We ran r2SCAN+rVV10 on scandium-site niobium (Nb_Sc) in thortveitite (Sc2Si2O7) (1/6 substitution) (remark: doubtful: it includes the strain energy of another functional's geometry) and found that its substitution energy is 4.84 eV.
We ran HSE06 on a neutral nickel vacancy (V_Ni) (site 1 of 3) in Ni3Au3InSn5 (P3m1, trigonal) (36-atom supercell, referenced to the pure elements) (remark: doubtful: it includes the strain energy of another functional's geometry) and found that its formation energy is 0.90 eV.
We ran PBEsol on oxygen-site phosphorus (P_O) (4-fold site) in orthorhombic perovskite LaInO3 (1/24 substitution) and found that its net spin moment of the cell is 1 μB and its largest spin moment on one atom is 0.420 μB.
We ran HSEsol on hafnium-site molybdenum (Mo_Hf) (3-fold site) in Hf4SeS (P-6m2, hexagonal) (1/16 substitution) (remark: doubtful: the cell isn't fully relaxed) and found that its density of states within about 0.4 eV of the Fermi level is 0.397 states/eV per atom.
We ran r2SCAN on AgCu5 (Amm2, orthorhombic) and found that its density of states within about 0.2 eV of the Fermi level is 0.302 states/eV per atom.
When hafnium-site zirconium (Zr_Hf) (site 2 of 3) in Hf3S4Te2 (P3m1, trigonal) (1/12 substitution) is calculated with rVV10, the density of states within about 0.4 eV of the Fermi level is 0.247 states/eV per atom.
Experiment gives Au (Fm-3m) a mean surface energy of 1.41 J/m² (near melting point). When bcc Au(311) surface (film thickness 9.3 Å) is calculated with PBEsol, the surface energy is 1.13 J/m².
We ran r2SCAN+SOC on the (11-20) surface of K4CdBi2 (R-3m) (15.2 Å film) (remark: doubtful: it includes the strain energy of another functional's geometry) and found that its surface energy is 0.25 J/m².
When Co4AgAl5(110) surface (P4/mmm, tetragonal) (film thickness 6.0 Å) is calculated with LDA (remark: doubtful: it includes the strain energy of another functional's geometry), the surface energy is 2.27 J/m².
We ran HSE06 on Sn substituting for Ga (next to 8 Ga and 4 Mg) in MgGa6Al (P4/mmm) (8.33% Sn) and found that its density of states within about 0.4 eV of the Fermi level is 0.331 states/eV per atom.
When Ba2SrAl2As4 (C2/m) is calculated with HSE12s, the computed smallest direct gap is 0.833 eV.
When the (10-10) surface of La4AuAg2Ga (R-3m) (4.6 Å film) is calculated with PBEsol, the surface energy is 0.98 J/m².
We ran HSE06+D3 on a sheet of Cu2SnBr6 (R-3) (1 layer) and found that its mean distance to the nearest neighbour is 2.411 Å, its height between the outermost atoms is 3.106 Å and its lattice constant a is 6.779 Å.
We ran PBEsol on iridium-site gold (Au_Ir) in TiIr2Al8 (Immm, orthorhombic) (1/6 substitution) and found that its density of states within about 0.4 eV of the Fermi level is 0.261 states/eV per atom.
We ran PET-OMat-S (machine-learned potential) on a neutral zirconium vacancy (V_Zr) (next to 12 Mn and 4 Zr) in Zr3Mn8Ga (P3m1, trigonal) (36-atom supercell, referenced to the pure elements) and found that its formation energy is 3.25 eV.
When C substituting for P (next to 6 Ti) in HfTi3As2P2 (P3m1) (1 in 8) is calculated with vdW-DF-cx (remark: doubtful: it includes the strain energy of another functional's geometry), the substitution energy is 1.26 eV.
Experimentally, undoped CdSe (P63mc) has a band gap of 1.7 eV (300 K). When cadmium-site calcium (Ca_Cd) in cadmoselite (CdSe) (1/18 substitution) is calculated with DD-PBE0, the computed widest gap near the Fermi level is 1.447 eV and the computed gap between filled and empty levels is 1.447 eV.
We ran HSE06 on vanadium-site hafnium (Hf_V) in Ag2VAsO6 (P-1, triclinic) (1/4 substitution) and found that its computed widest gap near the Fermi level is 1.615 eV, its computed gap between filled and empty levels is 0.866 eV, its net spin moment of the cell is 1 μB and its largest spin moment on one atom is 0.325 μB.
We ran PBEsol+SOC on CoPtSi (F-43m) and found that its density of states within about 0.2 eV of the Fermi level is 0.523 states/eV per atom.
We ran r2SCAN+D3(BJ) on a freestanding sheet of Ni5SiSe2 (I4/mmm, tetragonal) (1 ML) and found that its work function is 4.74 eV.
We ran PBEsol on ScHfAg(110) surface (Pnma, orthorhombic) (film thickness 8.5 Å) and found that its density of states within about 0.2 eV of the Fermi level is 1.020 states/eV per atom.
We ran HSE06 on AuO (C2/c, monoclinic) (remark: doubtful: it includes the strain energy of another functional's geometry) and found that its formation energy is 0.07 eV per atom.
When Mg3RhCu2(10-10) surface (P-3m1, trigonal) (film thickness 15.2 Å) is calculated with r2SCAN+D3(BJ)-ATM, the density of states within about 0.2 eV of the Fermi level is 0.373 states/eV per atom.
When HfAg8 (I4/mmm, tetragonal) is calculated with MACE-MPA-0 (machine-learned potential), the formation energy is 0.03 eV per atom.
When W substituting for Ir in B2 IrAl (Pm-3m) (1 in 16) is calculated with AM05 (remark: doubtful: it includes the strain energy of another functional's geometry), the substitution energy is 2.47 eV.
We ran PBEsol on TaCoRu (Imma, orthorhombic) and found that its density of states within about 0.4 eV of the Fermi level is 1.301 states/eV per atom.
When a sheet of BiSbS2I2 (Pmn21) (2 layers) is calculated with PET-OMat-S+D3(BJ) (machine-learned potential), the cleavage energy is 0.45 J/m².
When Hf3Ir3GaGe2 (P-62m, hexagonal) is calculated with r2SCAN, the density of states within about 0.2 eV of the Fermi level is 0.344 states/eV per atom.
When LaAgMoWO8 (I-4, tetragonal) is calculated with PBEsol, the computed band gap is 2.55 eV.
When MnV3Cr3Ru (Pmmm, orthorhombic) is calculated with HSE06 (remark: doubtful: a missing or small moment may come from starting with too little spin, or none), the bulk modulus is 274 GPa.
We ran MACE-MPA-0 (machine-learned potential) on La8Al2Sb2Se3S (C2/m, monoclinic) and found that its volume is 30.9 Å³ per atom.
When Hf3Si2(100) surface (P4/mbm, tetragonal) (film thickness 17.4 Å) is calculated with LDA, the density of states within about 0.2 eV of the Fermi level is 0.811 states/eV per atom.